First-principles data

## In₃Ag₄Ca₂ (Cmce, No. 64)
r2SCAN results
N(E_F): 0.39 per eV per atom

## C₁₇H₂₀AlNS (P-1, No. 2)
r2SCAN+rVV10 results
electron effective mass at 15° from the b axis: 3.5 m_0
electron effective mass in a direction tilted 14 degrees from the a axis: 19 m_0
effective electron mass at 15° to the ab-plane normal: 41 m_0

## TbCuGe (P63mc)
r2SCAN results
bare plasma frequency ω_pl: 2.57 eV
Fermi-surface rms average of v_F: 4.87 ×10⁵ m/s
ρ·λ: 41.8 ×10⁻¹⁶ Ω m²
smallest intraband plasma frequency: 1.63 eV
ħω_p (max): 2.92 eV
product of bulk resistivity and mean free path (ρ_0λ) along the optimal axis: 32.6 ×10⁻¹⁶ Ω m²

## Co₃Ag₂F₈ (C2/m, No. 12)
r2SCAN+U results
m_e* at 14° from [101]: 0.51 m_0
electron effective mass perpendicular to that direction: 0.58 m_0

## LaNiGa6 (P4/mmm)
r2SCAN results
remark: metallic, and in good metals electrons carry most of the heat
B/G ratio: 1.99
longitudinal sound velocity v_L: 4.60 km s⁻¹
transverse acoustic velocity: 2.53 km s⁻¹
average speed of sound: 2.82 km s⁻¹
T_D: 320 K
κ_L,min: 0.78 W/m-K

## Al₃Y₈Ge₉ (C2/m, No. 12)
r2SCAN results
ρλ figure of merit along the worst transport axis: 39.7 ×10⁻¹⁶ Ω m²

## Ir₂RuBa₄O₁₀ (Cmc2₁, No. 36)
r2SCAN results
bulk modulus B_0: 109 GPa

## Ir₄Nb₃Ti (P4/mmm, No. 123)
r2SCAN results
volume: 15.6 Å^3/atom

## YPtZn4 (Cmcm)
r2SCAN results
first-neighbor distance r(Zn–Zn): 2.53 Å
shortest Pt–Zn distance: 2.54 Å
shortest Y–Zn distance: 2.98 Å

## Bi₃Y₈AsTe₄ (R-3m, No. 166)
r2SCAN+rVV10 results
N(E_F): 0.43 per eV per atom

## Cu₂YLa₃O₈ (P4mm, No. 99)
r2SCAN results
net magnetic moment μ: 0.00 μB per atom

## LaLi₃I₆ (C2, No. 5)
r2SCAN+rVV10 shifted to the HSE06 gap results
n(589 nm, E ⊥ ab): 2.09
refractive index for 589 nm light polarised parallel to the a-axis: 2.11
refractive index along the b axis at 589 nm: 2.12

## NpMnBr₆ (R-3, No. 148)
r2SCAN+U+rVV10 results
volume: 30.3 Å^3/atom

## InAgBr₅ (C2/c, No. 15)
r2SCAN+rVV10 results
electric field gradient V_zz at Ag: 6.85 ×10²¹ V/m²
EFG asymmetry parameter η at the Ag site: 0.96
electric field gradient V_zz at In: 7.82 ×10²¹ V/m²
EFG asymmetry parameter η at the In site: 0.46
magnitude of e²qQ/h at the In site: 146 MHz
maximum indium nuclear quadrupole resonance (NQR) frequency: 23.9 MHz

## BaSrAg2Zn2 (P-3m1)
r2SCAN results
volume: 27.4 Å^3/atom

## C₃₂H₂₂O₂ (P-1, No. 2)
r2SCAN+rVV10 shifted to the HSE06 gap results
static refractive index n(0): 2.09
ε_∞: 4.38
n(589 nm): 2.46
zero-frequency electronic birefringence Δn(0): 0.696
refractive-index anisotropy at 589 nm: 1.382
direct absorption onset at α = 1 μm⁻¹: 1.98 eV